DFT results

Crystal & Symmetry & System & Theory & Remark & Result \\
\hline
tetragonal NbRu$_{2}$Fe & P4/mmm & - & r2SCAN meta-GGA & - & density of states within about 0.2 eV of the Fermi energy 0.465 states/eV per atom; Fermi velocity averaged over the Fermi surface 4.008 10⁵ m/s; spin polarisation near the Fermi level -22.44 %; shear modulus (VRH average) 102.5 GPa; isotropic Young's modulus in the Voigt–Reuss–Hill (VRH) scheme 268.2 GPa; stiffness matrix element C11 367.1 GPa \\
monoclinic Sr$_{2}$ZnGa$_{2}$ (010) & C2/m & 9.4 Å film & HSE12 & doubtful: it includes the strain energy of another functional's geometry & surface energy 0.7 J m-2 \\